According to DFT-PBE, a neutral vacant O site (site 3 of 3) in ZrSn3O8 (space group Immm, No. 71) (24-atom cell, μ_i = μ_i(pure element)) (remark: doubtful: it includes the strain energy of another functional's geometry) has an energy of formation of 4.05 eV.

According to SevenNet-0 (machine-learned potential), a neutral Os-on-Mo antisite in A15 Mo3Os (space group Pm-3n, No. 223) (32-atom supercell, Mo-rich conditions) has an energy of formation of 0.88 eV.

At the DFT-r2SCAN level, a neutral N vacancy (next to 3 Al and 1 In) in InAl2N2P (space group P3m1) (24-atom cell, from the pure elements) shows an energy of formation of 3.34 eV.

At the DFT-PBEsol level, neutral B at an interstitial site in TiVO4 (space group Cmmm, No. 65) (24-atom cell, μ_i = μ_i(pure element)) (remark: doubtful: it includes the strain energy of another functional's geometry) shows an energy of formation of -1.46 eV.

At the RPBE level, a neutral vacant O site (site 11 of 12) in ScAlGa6O12 (space group P1, No. 1) (40-atom cell, μ_i = μ_i(pure element)) (remark: doubtful: it includes the strain energy of another functional's geometry) shows an energy of formation of 3.96 eV.

At the DFT-PBEsol level, a neutral vacant O site (site 7 of 16) in Ba3SrMo4O16 (space group P1, No. 1) (24-atom cell, μ_i = μ_i(pure element)) shows an energy of formation of 5.15 eV.

At the DFT (LDA) level, a neutral Al vacancy (site 1 of 6) in Ti2TaNbAl12 (space group Pmmm) (32-atom cell, from the pure elements) (remark: doubtful: it includes the strain energy of another functional's geometry) shows an energy of formation of 2.60 eV.

According to revPBE+D3(BJ), a neutral Ca-on-Sb antisite (site 1 of 4) in BaCaSb4 (space group Pm, No. 6) (24-atom cell, μ_i = μ_i(pure element)) (remark: doubtful: it includes the strain energy of another functional's geometry) has an energy of formation of -0.09 eV.

According to MACE-MPA-0 (machine-learned potential), a neutral vacant Al site in InGaAlSb3 (space group P3m1, No. 156) (24-atom cell, μ_i = μ_i(pure element)) has an energy of formation of 1.70 eV.

At the SevenNet-0 (machine-learned potential) level, a neutral vacant S site (next to 3 Cd and 1 Zn) in Cd3ZnS2Se2 (space group R3m, No. 160) (32-atom cell, μ_i = μ_i(pure element)) shows an energy of formation of 2.38 eV.

At the optB88-vdW level, a neutral vacant Pt site in HfPtSe4 (space group P-3m1, No. 164) (24-atom cell, μ_i = μ_i(pure element)) (remark: doubtful: it includes the strain energy of another functional's geometry) shows an energy of formation of 3.24 eV.

According to DFT-PBEsol, a neutral vacant Ge site (next to 6 Fe and 3 Hf) in HfFeGe (space group P31m, No. 157) (27-atom cell, μ_i = μ_i(pure element)) has an energy of formation of 2.55 eV.

According to DFT-PBEsol, a neutral Al self-interstitial in InGaAlP3 (space group P3m1, No. 156) (24-atom cell, μ_i = μ_i(pure element)) (remark: doubtful) has an energy of formation of 2.85 eV.

At the DFT (LDA) level, a neutral Bi vacancy (site 2 of 2) in GeBi4Te7 (space group P-3m1) (36-atom cell, from the pure elements) (remark: doubtful: it includes the strain energy of another functional's geometry) shows an energy of formation of 3.09 eV.

According to AM05, neutral H at an interstitial site in Li4Sr (space group P63/mmc, No. 194) (30-atom supercell, Li-rich conditions) (remark: doubtful: it includes the strain energy of another functional's geometry) has an energy of formation of -0.58 eV.

At the PET-OMat-S (machine-learned potential) level, a neutral Se-on-S antisite (site 1 of 3) in Nb2S3Se (space group P3m1, No. 156) (24-atom cell, μ_i = μ_i(pure element)) (remark: doubtful: it includes the strain energy of another functional's geometry) shows an energy of formation of 0.37 eV.